| Crystal | Symmetry | Method | Result |
|---|---|---|---|
| CuPd6Cr | #123 | DFT (r2SCAN) | calculated E_gap 0.00 eV |
| InAgFr2Br6 | #225 | r²SCAN+rVV10 | calculated lowest direct bandgap 0.71 eV; calculated energy gap including spin-orbit interaction 0.68 eV; calculated lowest direct bandgap including spin-orbit interaction 0.68 eV |
| Li2CdUSe4 | P2/m | r²SCAN shifted to the HSE06 gap | calculated blueshift of the absorption onset from the bandgap 0.32 eV; direct absorption onset at α = 10 μm⁻¹ 2.82 eV; linear absorption coefficient (direct transitions, 589 nm) 0.00 per μm; ideal solar cell efficiency η (thickness L = 0.5 μm, direct absorption) 12.8 % |
| Ni2La2Sr | #127 | DFT (r2SCAN) | hyperbolic bandwidth 0.00 eV; average interband ε₂ between 800 and 2500 nm 37 |
| ScMg6LiO8 | #123 | hybrid DFT (HSE06) | calculated energy gap including spin-orbit interaction 5.99 eV |
| Li2CdPb | F-43m | DFT (r2SCAN) | ε1 at 633 nm 12; Im(ε) at 633 nm 19 |
| AlCu | #8 | DFT (r2SCAN) | N(EF) 0.23 per eV per atom |
| PdCa4N2 | #63 | r²SCAN shifted to the HSE06 gap | n(0) 3.60; optical dielectric constant 12.9; real part of the complex refractive index at 589 nm 3.21; Δn (long-wavelength limit) 0.952; birefringence at a wavelength of 589 nm 2.086; direct absorption onset at α = 1 μm⁻¹ 0.94 eV |
| VCr2S4 | #8 | DFT (r2SCAN) | average spin moment per V atom including induced moments 2.3 μ_B |
| Pa2KO5F | #123 | DFT (r2SCAN) | energy spacing of the two uppermost valence bands 0.00 eV |
| NiTeO4 | #74 | r²SCAN+U+rVV10 | O 2p electron count per atom (filled states) 5.0; normalized first moment of the occupied O 2p projected density of states about the VBM -3.36 eV |
| Ruddlesden–Popper antiperovskite Li7O2Br3 | - | DFT (r2SCAN) | O-site Vzz -0.30 ×10²¹ V/m²; oxygen electric field gradient (EFG) asymmetry parameter 0.00; absolute value of the nuclear quadrupole coupling constant of oxygen 0.187 MHz; maximum oxygen nuclear quadrupole resonance (NQR) frequency 0.056 MHz |
| AlRh5Hf2B2 | #127 | DFT (r2SCAN) | absorptive part of the interband relative permittivity at 3 eV 14; absorptive part of the interband relative permittivity at 5 eV 12 |
| technetium tetraiodide | #13 | r²SCAN+rVV10 shifted to the HSE06 gap | calculated blueshift of the absorption onset from the bandgap 0.04 eV; direct absorption onset at α = 10 μm⁻¹ 1.75 eV; linear absorption coefficient (direct transitions, 589 nm) 34 per μm; ideal solar cell efficiency η (thickness L = 0.5 μm, direct absorption) 31.1 % |
| ordered Cu2In0.5Ga0.5 | #216 | DFT (r2SCAN) | atomic volume 13.8 Å³/atom |
| C2H5ClN6PbS | #14 | r²SCAN+rVV10 | shear modulus 9.1 GPa; Young's modulus 24.5 GPa; Poisson ratio 0.34; calculated density 3.36 g/cm³; modulus of hydrostatic compression 25.2 GPa; AU 3.1 |